Simulation summary

trigonal ordered In₀.₅Al₀.₅As₀.₅Sb₀.₅ (space group P3m1, #156), (112̄0) facet, 6.5 Å thick; DFT (PBEsol); conduction band minimum below the vacuum level: 4.41 eV
rock salt TiN (space group Fm3̄m, #225), (0 0 1) facet, 4.3 Å thick; AM05 (remark: doubtful: it includes the strain energy of another functional's geometry); surface energy: 1.63 J/m2